We ran LAK on r2SCAN geometries on Zn2SnO4 (P4122) with W on 3.12% of the Zn sites (7.7×10²⁰ cm⁻³) (periodic array of neutral dopants, site beside 6 O, at the undoped r2SCAN lattice, site symmetry 2, no spin-orbit coupling) (remark: not checked against measurements) and found that its mean energy of the majority-spin W d level in the conduction band relative to the VBM is 2.45 eV, its majority-spin conduction-band W d level, bottom relative to E_VBM is 2.17 eV, its top of the tungsten d level, majority spin, in the conduction band, above the valence band edge is 2.60 eV, its majority-spin CB W d level occupation is 100 % and its fraction on W of the W d level in the majority-spin conduction band is 78 %.